Calculations on ordered Sn0.4Ge0.2Si0.4 (space group R-3m, No. 166) with GFN1-xTB (tight binding) yield a volume of 26.2 Å³/atom.